| crystal | system | theory | remark | harmonic wavenumber of the band's lowest mode [cm-1] | harmonic wavenumber of the band's highest mode [cm-1] |
|---|---|---|---|---|---|
| pristine Si(100) in the p(2×2) asymmetric-dimer structure | band of the N-C stretch of CH2 bonded to C and N (mixed with the rock of CH3 bonded to C; the lower in wavenumber of 2 such; 2 modes per cell) at the reacting site after the step Hf(NEtMe)4 → Hf(NEtMe)3* + NEtMe*, 1.2 nm² cell | r2SCAN+rVV10 | the product may have lower forms | 851 | 864 |